Simulation summary

DFT-r2SCAN gives HfAu4Al3 [R-3m] a width of the hyperbolic region of 0.00 eV and an avg. Im ε_inter for λ from 800 to 2500 nm of 47.

DFT-r2SCAN gives Er6Ni2Ga [Immm] a width of the hyperbolic region of 0.00 eV and an avg. Im ε_inter for λ from 800 to 2500 nm of 39.

DFT-r2SCAN gives LaScPt2Ga [I-4m2] a width of the hyperbolic region of 0.00 eV and an avg. Im ε_inter for λ from 800 to 2500 nm of 38.

r2SCAN+rVV10 gives Sn5Sb4As [I4/mmm] a width of the hyperbolic region of 0.00 eV and an avg. Im ε_inter for λ from 800 to 2500 nm of 48.

DFT-r2SCAN predicts that Nb12RhPt3 [Pmmm] has a width of the hyperbolic region of 0.00 eV and an avg. Im ε_inter for λ from 800 to 2500 nm of 71.

DFT-r2SCAN gives Mg3Cu4Al7 [C2/m] a width of the hyperbolic region of 0.00 eV and an avg. Im ε_inter for λ from 800 to 2500 nm of 63.

DFT-r2SCAN gives Sc2AsTe [R-3m] a width of the hyperbolic region of 0.36 eV and an avg. Im ε_inter for λ from 800 to 2500 nm of 4.8.

DFT-r2SCAN predicts that Sc12Ni5In [Immm] has a width of the hyperbolic region of 0.00 eV and an avg. Im ε_inter for λ from 800 to 2500 nm of 37.

DFT-r2SCAN predicts that SrPd12 [I4/mmm] has a width of the hyperbolic region of 0.00 eV and an avg. Im ε_inter for λ from 800 to 2500 nm of 47.

DFT-r2SCAN predicts that YZr2 [Cmcm] has a width of the hyperbolic region of 0.00 eV and an avg. Im ε_inter for λ from 800 to 2500 nm of 39.

DFT-r2SCAN gives Ag2In [I4/mmm] a width of the hyperbolic region of 0.00 eV and an avg. Im ε_inter for λ from 800 to 2500 nm of 24.

DFT-r2SCAN gives LaPd2Zn [R-3m] a width of the hyperbolic region of 0.00 eV and an avg. Im ε_inter for λ from 800 to 2500 nm of 34.

DFT-r2SCAN predicts that Li2HfPd2 [I4/mmm] has a width of the hyperbolic region of 0.00 eV and an avg. Im ε_inter for λ from 800 to 2500 nm of 25.

DFT-r2SCAN gives Pt4GeSi [P4/mmm] a width of the hyperbolic region of 0.00 eV and an avg. Im ε_inter for λ from 800 to 2500 nm of 15.

DFT-r2SCAN predicts that Ca3Ni7B2 [R-3m] has a width of the hyperbolic region of 0.00 eV and an avg. Im ε_inter for λ from 800 to 2500 nm of 49.

DFT-r2SCAN gives Rh5Al6 [Immm] a width of the hyperbolic region of 0.00 eV and an avg. Im ε_inter for λ from 800 to 2500 nm of 27.